DFT results

Mg2Pd3Au3 [Pmmm] / r2SCAN meta-GGA / N(EF) with SOC: 0.22 per eV per atom